Simulation summary

FeSc2TaS6 (P-31m, no. 162); r2SCAN+rVV10; volume per atom 19.3 Å³/atom
In4As2Se3 (Cc); r2SCAN+rVV10; formation energy -0.53 eV atom⁻¹